[DFT-r2SCAN] HfTiN (space group #65): mean interband ε2 from 800 to 2500 nm = 23